Computed values

Compound; Case; Method; Remark; Gibbs free energy rise ΔG (25 °C, between the two barrier-defining points of ωB97M-V) [kJ/mol]
aqueous oxidation of the Si-Sb bond of SiH2(OH)-SbH2 (a cluster model of antimony-doped silicon) by peracetic acid; stepwise oxidative pathway, 1 M etchant, 3 added explicit waters; B3LYP-D4/C-PCM; "this method missed its lab check; B3LYP-D4 and ωB97M-V disagree, so the saddle may be misplaced"; 53.5
wet-etch reaction in which liquid water breaks the Si-Si bond of silicon modeled as a SiH2(OH)-Si(OH)3 cluster; model with 3 extra explicit waters, reacting associatively in pure water; B3LYP-D4/C-PCM; this method missed its lab check; 115.3
aqueous-phase silicon–nitrogen bond hydrolysis assisted by H2SO4 in silicon nitride modeled as the Si(NH2)3-NH2 cluster; explicit solvation by 3 extra waters, 1 molar etchant in preassociated form, associative channel; B3LYP-D4/C-PCM; "this method missed its lab check; ωB97M-V's Si-N barriers are far below those from measured etch rates"; 34.3
the aqueous cleavage of the Zr-N bond of Zr(OH)3-NH2 (a cluster model of the oxidised surface of a nitride of Zr) by H3PO4; 3 further explicit waters, etchant at 1 mol/L, a path on which the metal first binds the new group; B3LYP-D4/C-PCM; "this method missed its lab check; the metal has fewer neighbors than in many solids, so may react far more easily than its film; the metal may hold too few waters; ωB97M-V's barriers on metals are below measured ones"; 44.9
Si–F bond cleavage in SiH3-F by H2O in aqueous solution; model with 3 extra explicit waters, reacting associatively in pure water; B3LYP-D4/C-PCM; this method missed its lab check; 63.6
the aqueous cleavage of the Si-O bond of Si(OH)3-OHf(OH)3 (a cluster model of a silicate of Hf) by HF2⁻; 3 further explicit waters, etchant at 1 mol/L, associative path; B3LYP-D4/C-PCM; "this method missed its lab check; the metal has fewer neighbors than in many solids, so may react far more easily than its film; the metal may hold too few waters; forms with a further bridge, which can be much lower, were left out"; 67.3
splitting of the Ti–N bond of Ti(OH)3-NHTi(OH)3 (a molecular model of the oxidised surface of titanium nitride) on reaction with HCl in water; extra explicit H2O: 3, etchant: 1 mol/L, preassociated, pathway: metal binds incoming ligand first; B3LYP-D4/C-PCM; "this method missed its lab check; the metal has fewer neighbors than in many solids, so may react far more easily than its film; the metal may hold too few waters; ωB97M-V's barriers on metals are below measured ones; forms with a further bridge, which can be much lower, were left out"; 27.6
the aqueous cleavage of the Si-C bond of Si(OH)3-CH3 (a cluster model of a low-k organosilicate) by F⁻; 3 further explicit waters, etchant at 1 mol/L, associative path; B3LYP-D4/C-PCM; this method missed its lab check; 184.9
NH3-assisted hydrolysis of the Si–C bond in Si(OH)3-CH3 (a low-k organosilicate cluster model) in aqueous solution; extra explicit waters: 3, etchant: 1 M, mechanism: associative; B3LYP-D4/C-PCM; this method missed its lab check; 177.6
the aqueous cleavage of the Si-O bond of SiF3-OSi(OH)2F (a cluster model of SiO2) by HF2⁻; 3 further explicit waters, etchant at 1 mol/L, associative path; B3LYP-D4/C-PCM; this method missed its lab check; 28.9
cleavage of the Si–O bond by aqueous OH⁻ in the Si(OSiH3)2Cl-OSiH3 cluster model of SiO2; extra explicit waters: 3, etchant: 1 M, mechanism: associative; B3LYP-D4/C-PCM; this method missed its lab check; 68.6
silicon–carbon bond scission by the OH⁻ ion in water for SiC or SiCO modeled as the cluster Si(OH)3-CH2CH2SiH3; extra explicit waters: 3, etchant: 1 M, mechanism: associative; B3LYP-D4/C-PCM; this method missed its lab check; 170.9
the aqueous cleavage of the Si-O bond of SiF2-O in the ring SiF2O(SiH2O)3 (a cluster model of SiO2) by HF with H3O⁺; 3 further explicit waters, etchant at 1 mol/L, its parts already together, associative path; B3LYP-D4/C-PCM; this method missed its lab check; 58.0
the aqueous cleavage of the Si-O bond of C8H24O4Si4 (SMILES C[Si]1(C)O[Si](C)(C)O[Si:1](C)(C)[O:2][Si](C)(C)O1, between its mapped atoms) by OH⁻; 3 further explicit waters, etchant at 1 mol/L, associative path; B3LYP-D4/C-PCM; this method missed its lab check; 100.1
Ge–Si bond cleavage in GeH(SiH3)(OH)-SiH3 (a cluster model of SiGe) by HF in aqueous solution; extra explicit waters: 3, etchant: 1 M, mechanism: associative; B3LYP-D4/C-PCM; "this method missed its lab check; ωB97M-V's barriers for Ge and SiGe are far above those from measured etch rates"; 162.7
aqueous cleavage of the Si-O bond of SiF-O at a corner of the cage Si4O6, whose other corners bear H (a cluster model of SiO2) by OH⁻; extra explicit waters: 3, etchant: 1 M, mechanism: associative; B3LYP-D4/C-PCM; this method missed its lab check; 30.6